We ran HISS on interstitial H near the interface of amorphous Al2O3 on monolayer MoS2 (0.4 Å into the monolayer MoS2 from interface 2, bonded to 1 O at charge +1, bonded to 1 Al at charge -1) (remark: one site in one model; not converged with the cell's size; its depth differs with its charge; the same calculation in HSE06 missed its lab check) and found that its defect effective U parameter centered on charge state 0 is -2.83 eV.

When an O atom (bonded to 4 In; 2.91 Å from the defect) at an O vacancy holding one H (charge +1; as H on metal; the missing O was bonded to 3 In; nearest metals In at 1.9 Å, In at 2.0 Å, In at 2.1 Å, In at 3.6 Å and In at 3.7 Å) in amorphous In-Zn-O with In:Zn = 5:1 is calculated with LAK on r²SCAN geometries (remark: such values missed their lab check; a learned potential made the glass; the sign means little, as η is near 1), the nuclear quadrupole coupling constant C_Q of ¹⁷O is -2.75 MHz.

When Sc on Al's site next to Si on Al's site in wurtzite AlN (space group P63mc) (charge 0, spin 1/2, about C1 symmetry, nucleus: Al with 4 N at 1.87 to 1.90 Å, 5.32 Å from the atom with the most spin) is calculated with DD-PBE0 on HSE06 geometries (remark: the isotropic part lacks core polarization), the a_iso(²⁷Al) is 33.9 MHz and the axial part b of the aluminum-27 hyperfine interaction (A∥ = A_iso + 2b) is 1.21 MHz.

When a Ga atom (with a share of the trapped electrons; neighbours O at 1.87, 1.90 and 1.93 Å; nearest metal In at 2.72 Å; 1.76 Å from the defect) at an O vacancy (charge 0; the missing O was bonded to 2 In and 2 Ga; nearest metals Ga at 1.8 Å, In at 1.9 Å, Ga at 2.4 Å, In at 2.6 Å and Ga at 3.4 Å) in low-density non-crystalline InGaZnO4 (mass density 5.53 g/cm³) is calculated with HSE06 on r²SCAN geometries (remark: such values missed their lab check; a learned potential made the glass), the ⁷¹Ga quadrupolar coupling constant C_Q is -13.3 MHz and the EFG asymmetry parameter η is 0.70.

We ran harmonic transition-state theory on RPBE//rev-vdW-DF2 on the reaction Al(CH3)2Cl* → Al(CH3)2* + Cl* on Al-terminated γ-TiAl(110) precovered with 4.4 N(CH3)2 per nm² (surface cell area 1.37 nm²) (remark: the saddle has no imaginary mode on a rigid slab; the layer rearranges into a higher form than its reference, and a lower one may exist; may be too fast, as any rise to the separated fragments isn't counted; the reactant is unbound in this method, so this means little) and found that its log10(k_f/s⁻¹) at 200 °C is -10.7, its log10(k_f/s⁻¹) at 300 °C is -7.2 and its log10(k_f/s⁻¹) at 400 °C is -4.7.

We ran harmonic transition-state theory on rev-vdW-DF2 on cyclo[C(CH3)CH(O)CHCCH]_ads → cyclo[C(CH3)CCCHCH(O)]_ads + H_ads at the iridium (100) surface (remark: this method missed its lab check on barriers) and found that its log10(k_f/s⁻¹) at 200 °C is 9.2, its log10(k_f/s⁻¹) at 300 °C is 9.9, its log10(k_f/s⁻¹) at 400 °C is 10.4 and its log10 k_b (s⁻¹ per site, unit coverages) at 300 °C is 8.1.

We ran DFT-r2SCAN on a Sb-substituted Si dangling bond back-bonded to two C and one N near the interface between nitrided SiO2 and 4H-SiC(11-20) (0.7 Å deep in the 4H-SiC, measured from interface 2) (remark: one site in one model; shallow levels aren't counted) and found that its stable charge state across the 4H-SiC band gap is 0.00 e.

We ran HSE06 on r²SCAN geometries on an O atom (bonded to 1 In, 2 Ga and 1 Zn; to 1 In, 1 Ga and 1 Zn without the defect; 3.70 Å from the defect) at an O vacancy holding one H (charge -1; as H on metal; the missing O was bonded to 2 Ga and 2 Zn; nearest metals Ga at 1.8 Å, Zn at 2.2 Å, Ga at 2.4 Å, Zn at 3.3 Å and Ga at 3.6 Å) in amorphous indium gallium zinc oxide with an atomic ratio of In:Ga:Zn = 1:3:2 (remark: such values missed their lab check; a learned potential made the glass; metals trap two of the electrons, and in HSE06 such forms are almost never as stable as charge +1) and found that its nuclear quadrupole coupling constant C_Q of ¹⁷O is 3.12 MHz.